First-principles data

* the Ru adatom on hcp Ru(0001), ideal cut: PBEsol (remark: the same calculation in r2SCAN missed its lab check) activation energy for migration 0.65 eV, activation energy of diffusion, formation plus migration 2.15 eV
* diffusion of the Sc vacancy along the coincidence interface of Al3Sc(111) with Ru(0001), 3:13 interface supercell, azimuthal rotation 16.1°, misfit strain of 2.7% and 2.7% taken up by Ru: PBEsol (remark: the same calculation in r2SCAN missed its lab check; an idealized interface) activation energy for migration along [10-1] 1.89 eV, activation energy for migration along [-12-1] 1.89 eV, excess migration barrier over bulk for the easiest direction -1.64 eV, migration barrier in the easiest direction minus the bulk's, plus the segregation energy -2.30 eV
* diffusion of the interstitial N along the Σ3 (111)[1-10] symmetric tilt grain boundary in CsCl-type RuAl: PBEsol (remark: not checked against measurements) activation energy for migration along [1-10] 1.04 eV, activation energy for migration along [11-2] 1.04 eV, excess migration barrier over bulk for the easiest direction -0.76 eV, migration barrier in the easiest direction minus the bulk's, plus the segregation energy -0.56 eV
* diffusion of the Al vacancy along the coincidence interface of RuAl(110) with Ti-terminated TiN(111), 13:21 surface unit cells, twist angle 11.3°, in-plane strain in TiN of 1.7% and -1.2%: RPBE (remark: the same calculation in r2SCAN missed its lab check; an idealized interface) activation energy for migration along [001] 2.36 eV, activation energy for migration along [1-10] 2.36 eV
* Ti2N in P4_2/mnm, tetragonal, interstitial manganese diffusion: optB86b-vdW on r2SCAN geometries (remark: not checked against measurements) E_m along [001] 0.25 eV, transition-state solution energy of Mn, highest saddle, vs. elemental bulk Mn 3.73 eV
* CoSi2 in Fm-3m, cubic, ruthenium diffusion by exchange with a vacancy, substituting for Co, as a complex with a vacant Co site: PBEsol on r2SCAN geometries (remark: not checked against measurements; an upper bound; activation energies built on it missed their lab check) barrier to long-range 3D migration 2.23 eV, E_saddle,max (solute hops) − E_min (solute–vacancy pair) 2.21 eV
* wurtzite GaN, interstitial cobalt diffusion, path: the lowest for long-range travel within one plane, charge +2: r2SCAN (remark: not checked against measurements) E_m 1.19 eV, migration volume ΔV_m = ∂E_m/∂P 3.9 Å3
* TaN in P-6m2, hexagonal, silver diffusion by exchange with a vacancy, substituting for Ta, as a complex with a vacant Ta site: optB86b-vdW on r2SCAN geometries (remark: not checked against measurements; activation energies built on it missed their lab check) E_m in the (001) plane 3.08 eV, upper-bound activation energy for migration in three dimensions 4.39 eV, E_saddle,max (solute hops) − E_min (solute–vacancy pair) 1.67 eV
* Mo in Im-3m, cubic, copper diffusion by exchange with a vacancy, substituting for Mo, as a complex with a vacant Mo site: r2SCAN (remark: not checked against measurements) barrier to long-range 3D migration 1.35 eV, E_saddle,max (solute hops) − E_min (solute–vacancy pair) 0.59 eV, vacancy–solute binding energy, positive for attraction 0.24 eV
* adatom of silicon on the Si-terminated (10-12) facet of VSi2 (C40), most stable termination, unreconstructed: PBEsol (remark: the same calculation in r2SCAN missed its lab check on pure metals' adatoms; uses lower magnetic states in which it wasn't relaxed; this ideal face wouldn't be stable in equilibrium) E_m (∥ [010]) 0.81 eV, energy barrier for migration parallel to [010] from the lowest metastable minimum on the path 0.64 eV
* anatase TiO2 in I4_1/amd, tetragonal, interstitial manganese diffusion, path: the lowest for long-range travel, charge +3: PBEsol (remark: not checked against measurements) E_m 0.83 eV, migration volume ΔV_m = ∂E_m/∂P 1.6 Å3
* Rh in Fm-3m, cubic, lithium diffusion by exchange with a vacancy, substituting for Rh, as a complex with a vacant Rh site: PBEsol on r2SCAN geometries (remark: not checked against measurements) barrier to long-range 3D migration 1.78 eV, E_saddle,max (solute hops) − E_min (solute–vacancy pair) 0.54 eV, vacancy–solute binding energy, positive for attraction 0.01 eV
* diffusion of the O self-interstitial along the (10-14) twin boundary in corundum Al2O3, charge -2: HSE06 (remark: not checked against measurements; no finite-size charge correction; the two grains differ in potential) activation energy for migration along [-12-10] 1.59 eV, activation energy for migration along [-2021] 1.26 eV, excess migration barrier over bulk for the easiest direction 0.75 eV
* bixbyite In2O3 in Ia-3, Be migration by the interstitial mechanism, path: the lowest for long-range travel, charge +2: r2SCAN (remark: not checked against measurements) E_m 1.66 eV
* diffusion of the interstitial C along the Σ5 (310)[001] symmetric tilt grain boundary in CsCl-type NiAl: PBEsol (remark: not checked against measurements) activation energy for migration along [001] 0.55 eV, activation energy for migration along [1-30] 1.84 eV, excess migration barrier over bulk for the easiest direction 0.13 eV, migration barrier in the easiest direction minus the bulk's, plus the segregation energy -1.82 eV
* 4H-SiC in P6_3mc, hexagonal, interstitial palladium diffusion, path: the lowest for long-range travel within one plane, charge 0: PBEsol (remark: not checked against measurements) E_m 0.88 eV
* β-Si3N4, interstitial arsenic diffusion, path: the lowest for long-range travel along one line, charge -1: r2SCAN (remark: not checked against measurements) E_m 0.42 eV, migration volume ΔV_m = ∂E_m/∂P -1.6 Å3, slope of migration energy vs. tensile biaxial strain in the (001) plane 53 meV/%, (∂E_m/∂ε)_min over orientations, uniaxial stress along [100], tension positive -45 meV/%, (∂E_m/∂ε)_max over orientations, uniaxial stress along [100], tension positive 106 meV/%
* single silicon adatom on the silicon-terminated (011) face of MnP-structured RhSi, most stable termination, unreconstructed: r2SCAN (remark: this method missed its lab check on pure metals' adatoms) E_m (∥ [100]) 1.40 eV, ΔE_f + ΔE_m for diffusive transport along [100], stoichiometric crystal at 300 °C 1.83 eV, migration barrier across [100] 0.79 eV, sum of formation and migration energies for diffusion across [100], stoichiometric composition at 300 °C 1.22 eV
* ferroelectric orthorhombic HfO2, interstitial zirconium diffusion, path: the lowest for long-range travel along one line, charge +4: r2SCAN (remark: depends on the cell's size; not checked against measurements) E_m 2.81 eV
* alpha-quartz SiO2 in P3221, F migration by the interstitial mechanism, path: the lowest for long-range travel along one line, charge -1: PBEsol (remark: not checked against measurements) E_m 0.21 eV
* IrSi in Pnma, orthorhombic, V_Ir-V_Si divacancy: PBEsol (remark: the same calculation in r2SCAN missed its lab check on diffusion in compounds; the perfect crystal would probably distort at 0 K; a lower path may exist; the crystal distorts easily, so it may depend on the cell) energy barrier for migration in the a direction, E_m 1.68 eV, migration energy along a, referenced to the lowest-energy metastable state on the migration path 1.27 eV, migration energy along the b axis 1.28 eV, diffusion barrier along [010] with the lowest metastable state along the pathway as the energy zero 1.08 eV, c-axis migration barrier 1.68 eV, E_m (∥ c) from the lowest metastable minimum on the path 1.27 eV
* the Si adatom on Si/Ti-terminated FeB-type TiSi(010), ideal cut: PBEsol (remark: the same calculation in r2SCAN missed its lab check on pure metals' adatoms; this ideal face wouldn't be stable in equilibrium) E_m (∥ [001]) 1.91 eV, migration barrier across [001] 0.50 eV
* TiC in Fm-3m, cubic, interstitial nickel diffusion: HSE06 on r2SCAN geometries (remark: not checked against measurements; a hybrid on so coarse a k-mesh is unreliable in a metal) barrier to long-range 3D migration 1.63 eV
* cubic Sc2O3 in Ia-3, B migration by the vacancy mechanism, path: the lowest for long-range travel, on Sc's site, paired with a vacancy of Sc, charge -3: HSE06 (remark: not checked against measurements) E_m 2.83 eV
* Pd adatom on a Fe2P-type Pd2Si(11-21) surface terminated by both Pd and Si atoms, surface atoms displaced to the lowest-energy structure found in the as-cut cell: r2SCAN (remark: this method missed its lab check on pure metals' adatoms; the crystal distorts easily, so it may depend on the cell; the path runs obliquely to this direction) E_m (∥ [11-2]) 0.74 eV, ΔE_f + ΔE_m for diffusive transport along [11-2], stoichiometric crystal at 300 °C 1.60 eV, energy barrier for migration parallel to [11-2] from the lowest metastable minimum on the path 0.52 eV, migration barrier across [11-2] 0.74 eV, sum of formation and migration energies for diffusion across [11-2], stoichiometric composition at 300 °C 1.60 eV, E_TS − E(lowest metastable state) on the migration path across [11-2] 0.52 eV
* diffusion of the Rh vacancy along the Σ3 (112)[1-10] symmetric tilt grain boundary in CsCl-type RhAl: RPBE (remark: not checked against measurements) activation energy for migration along [1-10] 2.58 eV, activation energy for migration along [11-1] 3.17 eV, excess migration barrier over bulk for the easiest direction -0.61 eV, migration barrier in the easiest direction minus the bulk's, plus the segregation energy -0.74 eV
* Ti2CN in I4_1/amd, tetragonal, interstitial silicon diffusion, ordered phase of the alloy: PBEsol on r2SCAN geometries (remark: not checked against measurements) E_m along [100] 1.45 eV, barrier to long-range 3D migration 2.57 eV, transition-state solution energy of Si, highest saddle, vs. elemental bulk Si 8.22 eV
* wurtzite AlN, interstitial boron diffusion, path: the lowest for long-range travel within one plane, charge +3: r2SCAN (remark: not checked against measurements) E_m 1.11 eV, migration volume ΔV_m = ∂E_m/∂P 1.4 Å3, slope of migration energy vs. tensile biaxial strain in the (001) plane -103 meV/%, (∂E_m/∂ε)_min over orientations, uniaxial stress along [100], tension positive -67 meV/%, (∂E_m/∂ε)_max over orientations, uniaxial stress along [100], tension positive 15 meV/%
* Al vacancy on the Al/Zr-terminated (100) surface of L1_2 Zr3Al, surface atoms displaced to the lowest-energy structure found in the as-cut cell: r2SCAN (remark: this method missed its lab check on pure metals' adatoms; uses lower magnetic states in which it wasn't relaxed) activation energy for migration 1.77 eV, diffusion activation energy Q = E_f + E_m, stoichiometric crystal at 300 °C 2.79 eV
* TaSi2 in P6_222, hexagonal, copper diffusion by exchange with a vacancy, substituting for Si, as a complex with a vacant Si site: PBEsol on r2SCAN geometries (remark: not checked against measurements; activation energies built on it missed their lab check) barrier to long-range 3D migration 1.06 eV, E_saddle,max (solute hops) − E_min (solute–vacancy pair) 1.08 eV
* adatom of tungsten on (310)-oriented b.c.c. tungsten, in a larger supercell of 156 lattice sites, no surface reconstruction: r2SCAN (remark: this method missed its lab check) E_m (∥ [001]) 2.09 eV, migration barrier across [001] 2.97 eV
* ZB GaAs, interstitial titanium diffusion, path: the lowest for long-range travel, charge +1: r2SCAN E_m 1.53 eV